Computed values

ThAsSe in P4/nmm by r²SCAN+rVV10 → width of the hyperbolic range of photon energy 1.12 eV, chroma C* 10, lightness L* 58, redness a* 5, yellowness b* -9, least plasma energy over polarisations 1.31 eV
SrZnBi2 in I4/mmm by r²SCAN → width of the hyperbolic range of photon energy 1.09 eV, chroma C* 11, lightness L* 72, redness a* -5, yellowness b* -10, least plasma energy over polarisations 0.63 eV
YThSbTe in P4/mmm by r²SCAN → width of the hyperbolic range of photon energy 0.00 eV, chroma C* 7, lightness L* 55, redness a* 3, yellowness b* -7, least plasma energy over polarisations 4.85 eV
L12 PtCu3 by r²SCAN+rVV10 → width of the hyperbolic range of photon energy 0.00 eV, chroma C* 5, lightness L* 83, redness a* 1, yellowness b* 5, least plasma energy over polarisations 6.84 eV